DFT results

gaseous BH(NEtMe)⁻, singlet, anion of: (ethylmethylamido)hydridoboron; ωB97X-D3(BJ) (remark: the ion is at best metastable); zero-point energy 3.279 eV
nitrided SiO2 layer on (001)-oriented Si, mean line of the regular Si atoms inside the amorphous SiO2 in a stack; HSE06 ΔSCF (remark: one small model of the interface; includes this model's interface dipole); binding energy of the Si 2p core level from the top of the silicon valence band, calibrated using one experimental line 103.17 eV
the C11b WSi2(110) / 7.1 C atoms per nm² / C11b WSi2(110) junction, listed from the bottom up, close-packed rows parallel; DFT (r2SCAN) (remark: this method missed its lab check; an idealized interface; the parted faces rebuild; a lower structure may exist); work of separation along the weakest cleavage plane 3.38 J/m^2
surface reaction Al(N(CH3)2)3Br(ads) → Al(N(CH3)2)2Br(ads) + N(CH3)2(ads) on Al3Sc(111) with mixed Al/Sc termination; harmonic transition-state theory on rev-vdW-DF2 (remark: this method missed its lab check on barriers); log10 of the rate constant of the forward reaction in s⁻¹ at 200 °C 7.5; log10 of the rate constant of the forward reaction in s⁻¹ at 300 °C 8.6; log10 of the rate constant of the forward reaction in s⁻¹ at 400 °C 9.3; log10 kb (s⁻¹ per site, unit coverages) at 300 °C 6.0
amorphous TiO2 with 4.1×10¹⁴ OH/cm², TiCl4 adsorbed on a full inhibitor layer of aniline (bound by aniline + OH* → C6H6N* + H2O; 2.7 per nm²), less one molecule per cell,, lateral cell area 1.46 nm², under 10 Pa of gas; transition-state theory on HSE06-D3(BJ)//r2SCAN+rVV10 (remark: not checked against measurements; one patch of a glass that a learned potential made; with estimated vibrations); log10(equilibrium coverage) of the molecularly adsorbed species at 250 °C, as a fraction of sites and with reactions neglected 0.0
gaseous TeCl2, name: tellurium dichloride; PBE0-D3(BJ)//ωB97X-D3(BJ) (remark: this method's mean absolute error is over its lab check's limit); adiabatic electron affinity EA_ad 2.71 eV
RhSi(010) in the MnP structure with 7.8 × 10^14 O atoms/cm², deposited at random and then annealed, mean value from 2 model surfaces, 142 Å² per periodic surface cell; DFT (r2SCAN); mean Rh-O bond length between added atoms and substrate 2.10 Å; mean Si-O bond length between added atoms and substrate 1.65 Å
one Cr atom on a substrate-free 1T-PtSe2 single layer with an isolated Se vacancy in the upper atomic plane of Se; HSE06+rVV10 on r2SCAN+rVV10 geometries (remark: not checked against measurements); top-to-bottom penetration barrier (Eb) from the as-landed adsorbed state 2.15 eV; bottom-to-top penetration barrier (Eb) from the as-landed adsorbed state 0.31 eV
rutile TiO2 with 2 Ti replaced by Al and 1 oxygen vacancy in a supercell of 16 formula units, lowest-energy ordering sampled, (110) thin film, 50% of the misfit with IrO2 accommodated elastically, Cm structure, undistorted rutile axes labeled so that a ≤ b; DFT-PBEsol (remark: not checked against measurements; the rutile cell can't hold a distortion that may lower it; for one orientation of the dopants); a-axis lattice constant 4.524 Å; b-axis length 4.524 Å; length of lattice vector c 3.044 Å; unit-cell volume per formula unit (V/Z) 31.15 Å3; greatest deviation of any interaxial angle from 90° 1.1 deg
substrate-free 1L-GaTe with one adsorbed Te atom; hybrid DFT (HSE06) (remark: not checked against measurements); binding energy of the free neutral atom to the sheet (positive if bound) 0.89 eV
gaseous SnCl3(NH3), name: amminetrichlorotin; ωB97M-V//ωB97X-D3(BJ) (remark: not checked against measurements); AEA (anion consists of loosely bound fragments) 3.61 eV
orthorhombic RuYSi (Pnma), geometry optimized at the r²SCAN level, axis convention b < a < c; hybrid DFT (HSE06); ⟨vF⟩ 3.38 ×10⁵ m/s
antiparallel (AP) bilayer PtS2 at 50% of the sliding displacement from AbC/AcB to AbC/BaC, notation starts at the bottom, capitals mark anions, charge added by symmetric dual gating, carriers thermalized at 300 K, structure kept fixed; r2SCAN+rVV10 (remark: not checked against measurements); electronic free energy relative to AbC AcB stacking with 3×10¹³ electrons per cm² 21.80 meV per unit cell
orthorhombic Au2Ca (Imma), crystal structure from r²SCAN, cell edges a, b, c in order of increasing length; r2SCAN+SOC + Boltzmann transport with a constant mean free path (remark: not checked against measurements); relative resistivity change in a transverse magnetic field (orbital effect, averaged over three axes, B times mean free path of 100 T nm) 2.3 %; relative resistivity change in a transverse magnetic field (orbital effect, averaged over three axes, B times mean free path of 1000 T nm) 47 %; orbital magnetoresistance with field parallel to current (average of three axes, B times mean free path = 100 T nm) 1.2 %; orbital magnetoresistance with field parallel to current (average of three axes, B times mean free path = 1000 T nm) 21 %
one N2 molecule on free-standing monolayer h-BN with a ten-atom hole (two fused rings) whose 8 rim atoms each carry one H, the relaxed defect's two sides differ, and one is called the upper; r2SCAN+rVV10; zero-point contribution to the permeation TS energy with respect to the isolated gas-phase species 0.023 eV
a-InGaZnO (In:Ga:Zn = 5:1:6), In atom (bonded to 5 O; to 6 O without the defect; 3.91 Å from the defect) at interstitial H (charge -1; as a hydroxyl; nearest metals Zn at 2.4 Å, Zn at 2.5 Å, In at 2.5 Å, Zn at 2.5 Å and In at 2.9 Å); DFT (r2SCAN) (remark: not checked against measurements; a learned potential made the glass; metals trap two of the electrons, and in HSE06 such forms are almost never as stable as charge +1; includes a lasting rearrangement of the glass; without the cell's charged background, about 0.2 eV higher per unit of positive charge; with the core hole its sign may differ); In 1s BE shift (initial state only) vs. mean In BE of the defect-free film 0.23 eV; initial-state In 1s core-level shift (CLS) from the same atom's binding energy in the pristine structure -0.23 eV